Calculated properties

Compound, Symmetry, Method, DOS within ~0.4 eV of E_F [states/eV per atom]
Ir3RuO8, R-3, r2SCAN+SOC, 0.584